{"formula": "In2RuFeO6", "sg": "R3, No. 146", "case": "using the Bi2RuFeO6 cell parameters", "xc": "DFT (PBEsol)", "remark": "doubtful", "largest atomic spin magnetic moment [μ_B]": 3.638}